Computed values

Task: estimate the DFT-r2SCAN result for OsZrAs (space group P-62m).
Answer: imaginary dielectric function ε2 (interband only) at 0.5 eV 28, imaginary dielectric function ε2 (interband only) at 0.75 eV 31, imaginary dielectric function ε2 (interband only) at 1 eV 28, imaginary dielectric function ε2 (interband only) at 1.25 eV 29, imaginary dielectric function ε2 (interband only) at 1.5 eV 19 and imaginary dielectric function ε2 (interband only) at 2 eV 20

Q: What does DFT-r2SCAN give for Bi2Pt3S2 (space group I213)?
A: The imaginary dielectric function ε2 (interband only) at 3 eV is 12 and the imaginary dielectric function ε2 (interband only) at 5 eV is 6.7.